Compound, System, Functional, Remark, Quadrupole coupling C_Q of ¹⁷O [MHz]
InGaZnO4 in the amorphous phase, "O atom (bonded to 3 In and 1 Zn; 3.66 Å from the defect) at interstitial H (charge +1; as a hydroxyl; nearest metals Zn at 2.2 Å, Ga at 2.3 Å, In at 2.4 Å, In at 2.6 Å and Zn at 2.7 Å)", HSE06 on r²SCAN geometries, "such values missed their lab check; a learned potential made the glass; the sign means little, as η is near 1", -1.81